First-principles data

Formula, System, Method, Remark, Valence band maximum below the vacuum level [eV]
Bi2Al2As3Br3, two-dimensional crystal, LDA, doubtful, 5.23
GeSe, sheet, LDA, -, 5.01
InSe, sheet, PBEsol, -, 6.08
molybdenum disulfide, "two-dimensional crystal, strained +0.8% along both in-plane axes", HSE06@PBE, -, 6.08